Simulation summary

GeIr₄Si (space group P6̄m2) / PBE / volume: 14 Å³ per atom
AgLa₂PbSi₂ (space group Imm2) / PBEsol / formation energy: -0.5 eV per atom